{"compound": "K2MnF2Cl4", "space_group": "I4/mmm, no. 139", "method": "rMS-RPBEl", "average electron effective mass [m_e]": 1.79}
{"compound": "BeCN2", "space_group": "I-42d, no. 122", "system": "P = 6 GPa", "method": "PBEsol", "volume per atom [Å³ per atom]": 8.7}
{"compound": "ErFe2Si2", "space_group": "I4/mmm, no. 139", "system": "-2% biaxial strain parallel to (001)", "method": "PBEsol+DMFT", "maximum dynamically screened moment of a d shell in the paramagnetic state [μ_B]": 0.486, "maximum equal-time d-shell moment [μ_B]": 1.747, "QP mass enhancement": 1.535}
{"compound": "CaReF6", "space_group": "R-3, no. 148", "system": "+2% biaxial strain parallel to (11-20)", "method": "PET-OMat-S (machine-learned potential)", "volume per atom [Å³ per atom]": 19.3}
{"compound": "Pd2InGa", "space_group": "P4/mmm", "method": "HSE06", "Debye temperature derived from elastic moduli [K]": 260.2}
{"compound": "NbWSe4", "space_group": "P2/m, no. 10", "method": "BEEF-vdW", "DOS within ~0.2 eV of E_F [states/eV per atom]": 0.489}
{"compound": "In4Al4PAs7", "space_group": "R3m", "method": "AM05", "remark": "doubtful: it includes the strain energy of another functional's geometry", "heat of formation [eV atom⁻¹]": -0.29}
{"compound": "Fe7Ga", "space_group": "Fm-3m, no. 225", "method": "PET-OMat-S (machine-learned potential)", "remark": "without LO-TO splitting", "highest phonon wavenumber at q = 0 (without LO–TO splitting) [cm⁻¹]": 302}
{"compound": "SrCuSn", "space_group": "P6_3/mmc, no. 194", "system": "using the SrCuGe cell parameters", "method": "M06-SX", "calculated electronic band gap [eV]": 0.00}
{"compound": "KGaSn", "space_group": "P6_3/mmc, no. 194", "method": "BEEF-vdW", "K_0 [GPa]": 21}
{"compound": "InB3N4", "space_group": "P-4m2, no. 115", "method": "PET-OMat-S (machine-learned potential)", "volume per atom [Å³ per atom]": 7.9}
{"compound": "KTlS", "space_group": "P21/m", "method": "PBEsol", "average electron effective mass [m_e]": 0.42}
{"compound": "CaCd2C3N6", "space_group": "C2/m, no. 12", "method": "PBEsol", "remark": "doubtful: it relaxed to a cell whose proportions differ from the given one's by over 8%", "static relative permittivity": 10.7}
{"compound": "SnSi13", "space_group": "R3m", "method": "r2SCAN", "ρ [g cm⁻³]": 2.723, "mean nearest-neighbor separation [Å]": 2.367, "lattice parameter a [Å]": 3.902, "c-axis lattice parameter [Å]": 67.13, "average Sn-site bond length (4 nearest neighbors) [Å]": 2.517}
{"compound": "SiGe7", "space_group": "P-4m2, no. 115", "system": "P = 2 GPa", "method": "DD-RSH-CAM", "calculated electronic band gap [eV]": 0.79}
{"compound": "Bi2S2BrI", "space_group": "Pmm2, no. 25", "method": "rVV10", "remark": "doubtful: it relaxed to a cell whose proportions differ from the given one's by over 8%", "volume per atom [Å³ per atom]": 33.2}